Calculated properties

intermetallic Co$_{7}$Ag [Cm, monoclinic]
functional: PBEsol+DMFT
largest lasting moment of a d shell in the paramagnet: 0.966 μB
largest instantaneous moment of a d shell: 1.654 μB
mass enhancement of the quasiparticles: 2.419

Sc2MnNi2 [C2/m], neutral Mn vacancy, 30-atom cell
functional: PBEsol+DMFT
largest lasting moment of a d shell in the paramagnet: 3.320 μB
largest instantaneous moment of a d shell: 3.505 μB

intermetallic MgMn$_{2}$Rh$_{3}$ [P4/mmm, tetragonal], (110)-oriented surface, t$_{film}$ = 8.5 Å
functional: PBEsol+DMFT
largest lasting moment of a d shell in the paramagnet: 4.038 μB
largest instantaneous moment of a d shell: 4.128 μB

intermetallic MnPt$_{3}$ [P6$_{3}$/mmc, hexagonal], (0001)-oriented surface, t$_{film}$ = 4.5 Å
functional: PBEsol+DMFT
largest lasting moment of a d shell in the paramagnet: 4.160 μB
largest instantaneous moment of a d shell: 4.235 μB

intermetallic Ni$_{3}$Cu$_{4}$ [R3m, rhombohedral]
functional: PBEsol+DMFT
largest lasting moment of a d shell in the paramagnet: 0.299 μB
largest instantaneous moment of a d shell: 1.025 μB

RuBiO4 [P21/c], (001) surface, 3.7 Å film
functional: PBEsol+DMFT
largest lasting moment of a d shell in the paramagnet: 0.366 μB
largest instantaneous moment of a d shell: 1.736 μB
mass enhancement of the quasiparticles: 1.322

intermetallic CrAl$_{3}$, (0001)-oriented film, approximately 9 Å thick, with Ga on the outermost Al sites
functional: PBEsol+DMFT
largest lasting moment of a d shell in the paramagnet: 3.205 μB
largest instantaneous moment of a d shell: 3.506 μB

ZrHf$_{2}$C$_{2}$N [P3m1, trigonal], Mo-on-Hf substitution (Mo$_\text{Hf}$) (next to 3 C and 3 N), 1/8 substitution
functional: PBEsol+DMFT
largest lasting moment of a d shell in the paramagnet: 0.243 μB
largest instantaneous moment of a d shell: 1.764 μB

WCr2 [I4/mmm]
functional: PBEsol+DMFT
largest lasting moment of a d shell in the paramagnet: 0.148 μB
largest instantaneous moment of a d shell: 1.888 μB
mass enhancement of the quasiparticles: 1.183

Mn$_{6}$BSiGe [P$\bar{6}$, hexagonal]
functional: PBEsol+DMFT
largest lasting moment of a d shell in the paramagnet: 2.689 μB
largest instantaneous moment of a d shell: 3.069 μB

intermetallic Ir$_{2}$CoNiAl$_{4}$ [P4/mmm, tetragonal]
functional: PBEsol+DMFT
largest lasting moment of a d shell in the paramagnet: 0.362 μB
largest instantaneous moment of a d shell: 1.361 μB

Ni$_{2}$La$_{2}$SbP [P$\bar{6}$m2, hexagonal], Pt-on-Ni substitution (Pt$_\text{Ni}$) (next to 3 Sb), 1/8 substitution
functional: PBEsol+DMFT
largest lasting moment of a d shell in the paramagnet: 0.055 μB
largest instantaneous moment of a d shell: 0.998 μB

CaCu$_{3}$Sn$_{4}$O$_{12}$ (calcium copper tin oxide) [Im$\bar{3}$, cubic], S-on-O substitution (S$_\text{O}$), 1/24 substitution
functional: PBEsol+DMFT
largest lasting moment of a d shell in the paramagnet: 0.890 μB
largest instantaneous moment of a d shell: 0.956 μB

WMo$_{2}$VS$_{8}$ (tungsten molybdenum vanadium sulfide) [P3m1, trigonal], neutral W antisite on the Mo site (W$_\text{Mo}$) (site 1 of 2), 36 atoms/cell
functional: PBEsol+DMFT
largest lasting moment of a d shell in the paramagnet: 0.534 μB
largest instantaneous moment of a d shell: 1.829 μB

MnCo$_{2}$Se$_{6}$ (manganese cobalt selenide) [C2/m, monoclinic], isolated sheet, 2 layers thick
functional: PBEsol+DMFT
largest lasting moment of a d shell in the paramagnet: 3.065 μB
largest instantaneous moment of a d shell: 3.318 μB

CoWP$_{2}$ (cobalt tungsten phosphide) [P6$_{3}$/mmc, hexagonal]
functional: PBEsol+DMFT
largest lasting moment of a d shell in the paramagnet: 0.068 μB
largest instantaneous moment of a d shell: 1.313 μB

L12 GaFe$_{3}$, Cr-on-Ga substitution (Cr$_\text{Ga}$), 1/8 substitution
functional: PBEsol+DMFT
largest lasting moment of a d shell in the paramagnet: 1.786 μB
largest instantaneous moment of a d shell: 2.371 μB

Ba$_{3}$Cu$_{2}$O$_{5}$ (barium copper oxide) [Immm, orthorhombic], (010)-oriented surface, t$_{film}$ = 4.0 Å
functional: PBEsol+DMFT
largest lasting moment of a d shell in the paramagnet: 0.793 μB
largest instantaneous moment of a d shell: 0.924 μB

Hf2NbVN4 [Cm]
functional: PBEsol+DMFT
largest lasting moment of a d shell in the paramagnet: 0.445 μB
largest instantaneous moment of a d shell: 1.771 μB

Ba$_{2}$Ti$_{5}$O$_{9}$ (barium titanium oxide) [P4/mmm, tetragonal], neutral missing O atom (v$_\text{O}$) (site 1 of 4), 32 atoms/cell
functional: PBEsol+DMFT
largest lasting moment of a d shell in the paramagnet: 0.320 μB
largest instantaneous moment of a d shell: 1.494 μB

Ge$_{2}$As$_{2}$Te$_{5}$ [P$\bar{3}$m1, trigonal], Pd-on-Ge substitution (Pd$_\text{Ge}$), 1/8 substitution
functional: PBEsol+DMFT
largest lasting moment of a d shell in the paramagnet: 0.034 μB
largest instantaneous moment of a d shell: 0.556 μB

intermetallic NbRuCo$_{4}$ [F$\bar{4}$3m, cubic], Ta-on-Nb substitution (Ta$_\text{Nb}$), 1/4 substitution
functional: PBEsol+DMFT
largest lasting moment of a d shell in the paramagnet: 0.515 μB
largest instantaneous moment of a d shell: 1.741 μB

intermetallic ZrTiSn [P$\bar{6}$2m, hexagonal]
functional: PBEsol+DMFT
largest lasting moment of a d shell in the paramagnet: 0.179 μB
largest instantaneous moment of a d shell: 1.674 μB
mass enhancement of the quasiparticles: 1.157

SrCuMnSe$_{3}$ (strontium copper manganese selenide) [Cmcm, orthorhombic], neutral missing Mn atom (v$_\text{Mn}$), 36 atoms/cell
functional: PBEsol+DMFT
largest lasting moment of a d shell in the paramagnet: 4.171 μB
largest instantaneous moment of a d shell: 4.255 μB

Bi2IrMg6 [P31m, #157], cobalt atom occupying an iridium lattice site (Co_Ir), 1 out of 6
functional: PBEsol+DMFT
largest lasting moment of a d shell in the paramagnet: 0.603 μB
largest instantaneous moment of a d shell: 1.307 μB

ZrTaCr$_{2}$O$_{8}$ (zirconium tantalum chromium oxide) [Cmmm, orthorhombic], S-on-O substitution (S$_\text{O}$) (next to 2 Cr and 1 Ta), 1/16 substitution
functional: PBEsol+DMFT
largest lasting moment of a d shell in the paramagnet: 2.899 μB
largest instantaneous moment of a d shell: 3.066 μB

SrMnP (strontium manganese phosphide) [P4/nmm, tetragonal], Re-on-Mn substitution (Re$_\text{Mn}$), 1/8 substitution
functional: PBEsol+DMFT
largest lasting moment of a d shell in the paramagnet: 2.445 μB
largest instantaneous moment of a d shell: 2.899 μB

intermetallic MnAu$_{4}$Ag [P4/mmm, tetragonal]
functional: PBEsol+DMFT
remark: not the ground state
largest lasting moment of a d shell in the paramagnet: 3.939 μB
largest instantaneous moment of a d shell: 4.019 μB

La2Co3PtAs4 [P-4m2], neutral As vacancy (site 3 of 3), 30-atom cell
functional: PBEsol+DMFT
largest lasting moment of a d shell in the paramagnet: 1.125 μB
largest instantaneous moment of a d shell: 1.696 μB

stannite-type MnCu$_{2}$GeSe$_{4}$, neutral O at an interstitial site (O$_\text{i}$), 32 atoms/cell
functional: PBEsol+DMFT
largest lasting moment of a d shell in the paramagnet: 4.551 μB
largest instantaneous moment of a d shell: 4.592 μB

intermetallic WCr [Imma, orthorhombic], (001)-oriented surface, t$_{film}$ = 8.5 Å
functional: PBEsol+DMFT
largest lasting moment of a d shell in the paramagnet: 0.360 μB
largest instantaneous moment of a d shell: 2.017 μB
mass enhancement of the quasiparticles: 1.225

Zr2VMnGe2 [P-4m2], (001) surface, 21.2 Å film
functional: PBEsol+DMFT
largest lasting moment of a d shell in the paramagnet: 1.552 μB
largest instantaneous moment of a d shell: 2.468 μB
mass enhancement of the quasiparticles: 1.925